crystal, space group, case, theory, remark, result
amorphous SiO2 with 4.1 OH/nm², -, "band of the antisymmetric C-H stretch of CH2 bonded to C and N (2 modes per cell) at the reacting site after the step O-H* + SiMe3(NEt2) → O-SiMe2(NEt2)* + CH4, 1.5 nm² cell", r2SCAN+rVV10, "such values missed their lab check in r2SCAN+rVV10; one small patch, and a learned potential made the glass; the product may have lower forms", intensity-weighted mean harmonic frequency 3047 cm-1; anharmonic vibrational frequency in the Morse approximation 2916 cm-1; ν̃_harm with H replaced by ²H 2260 cm-1
"Si (001) (2×1 phase, H-capped elsewhere)", -, "band of the rock of SiH3 bonded to Si (2 modes per cell) at the reacting site after the step Si2H6(g) → SiH3* + SiH3* (at the two atoms of one dimer (bare Si and bare C)), 2.4 nm² cell", r2SCAN+rVV10, the product may have lower forms, intensity-weighted mean harmonic frequency 510 cm-1; ν̃_harm with H replaced by ²H 399 cm-1
(0001) surface of β-Si3N4 bearing 6.0 NH2 and 6.0 NH per square nanometer, -, "band of the N-H stretch of hydrogen-bonded NH2 bonded to Si (the lower in wavenumber of 2 such; one mode per cell) at the reacting site before the step N-Hf(NH2)(NMe2)2* + NH3 → N-Hf(NH2)2(NMe2)* + HNMe2 (earlier: Hf(NMe2)4 binds at N-H and loses NMe2 as HNMe2, then NH3 replaces the grafted group's NMe2 with NH2, releasing HNMe2), 1.5 nm² cell", DFT-PBEsol, such values missed their lab check in r2SCAN+rVV10, harm. freq. 3103 cm-1
amorphous InGaZnO4 with 6.9 OH/nm², -, "loss peak (mostly the symmetric C-H stretch of CH3 bonded to Al) in the infrared difference spectrum (after less before, reacting groups only, field normal to the surface, 20 cm-1 line width) of the step O-AlMe(OiPr)* + H2O → O-Al(OH)(OiPr)* + CH4 (earlier: AlMe2(OiPr) monomer binds at O-H and loses Me as CH4), 1.2 nm² cell", r2SCAN+rVV10, "such values missed their lab check in r2SCAN+rVV10; one small patch, and a learned potential made the glass; the product may have lower forms", harm. freq. 3002 cm-1
hydroxylated (-111)-oriented monoclinic HfO2 surface with 2.3 × 10¹⁴ terminal and 2.3 × 10¹⁴ bridging OH per cm², -, "band of the Mo-O stretch of O bonded to Mo (one mode per cell) at the reacting site before the step O-MoF5* + H2O → O-MoF4(OH)* + HF (earlier: MoF6 binds at O-H and loses F as HF), 1.3 nm² cell", DFT-PBEsol, "such values missed their lab check in r2SCAN+rVV10; other bonds also changed, which the equation doesn't show", harm. freq. 1013 cm-1
cubic Y2O3, Ia-3, "N on O's site next to Si on Y's site, charge +3, C1 symmetry, local vibrational mode: the 4th highest of 5", DFT-r2SCAN, "its lab check passed, but had no case like this", harm. freq. 806 cm-1; harmonic vibrational frequency with the defect's ¹⁴N replaced by ¹⁵N 806 cm-1; harmonic LVM frequency ω with ³⁰Si instead of ²⁸Si as the defect Si atom 802 cm-1